When an O vacancy with added NH near the interface of amorphous SiO2 on amorphous InGaZnO4 (0.3 Å into the amorphous SiO2 from interface 1) is calculated with r²SCAN (remark: one site in one model; not checked against measurements), the binding energy (positive if bound) relative to a free NH radical (charge 0 before and after) is 6.03 eV. When an O vacancy complexed with NH near the o-Hf0.5Zr0.5O2(100)/a-Al2O3 heterointerface (0.7 Å into the amorphous Al2O3 from interface 1) is calculated with r²SCAN (remark: one site in one model; a lower structure may be missing; not checked against measurements), the binding energy (positive if bound) relative to a free NH radical (charge +2 before and after) is 0.89 eV, the binding energy (positive if bound) relative to a free NH radical (Fermi level at the VBM of orthorhombic Hf0.5Zr0.5O2) is 0.89 eV and the binding energy (positive if bound) relative to a free NH radical (Fermi level at mid-gap of orthorhombic Hf0.5Zr0.5O2) is 3.24 eV.